- TcLiKCl<sub>6</sub> (space group P-31c): r2SCAN+rVV10 compression modulus 18 GPa
- SnZn<sub>3</sub>Ti<sub>4</sub> (space group Pmma): r2SCAN atomic volume 16.4 Å³ per atom
- C<sub>12</sub>H<sub>23</sub>BrO<sub>3</sub> (space group P-1): r2SCAN+rVV10 DOS effective mass m<sub>d</sub>* of the conduction band 4.8 m_0, effective density of states for electrons at T = 300 K 2.7e+20 cm⁻³, energy difference between the first and second conduction bands 0.57 eV, m<sub>h</sub>* 22 m_0, density of states effective mass of holes 11 m_0, N<sub>V</sub> (300 K) 8.6e+20 cm⁻³
- Al<sub>3</sub>LuC<sub>3</sub> (space group P6<sub>3</sub>/mmc): r2SCAN first-neighbor distance r(Al–C) 1.96 angstrom, first-neighbor distance r(Lu–C) 2.49 angstrom
- BaAgIn2 (space group R3m): r2SCAN ε<sub>1</sub> at 633 nm -3.2, imaginary relative permittivity (2nk) at 633 nm 12
- Ca3Mg2Ni7 (space group R-3m): r2SCAN dip position in the reflection spectrum 420 nm, reflectance at the local minimum of the reflection spectrum 43 %
- Cu<sub>2</sub>CaSi<sub>2</sub> (space group I4/mmm): r2SCAN spectral width of the hyperbolic regime 0.00 eV, mean interband ε″ (800–2500 nm) 17
- CoLi<sub>3</sub>H<sub>6</sub> (space group C2/m): r2SCAN effective mass of conduction electrons along a direction inclined 6° to the reciprocal lattice vector a* 0.87 m_0, electron effective mass along the b axis 1.1 m_0, electron effective mass at 6° from the c axis 1.4 m_0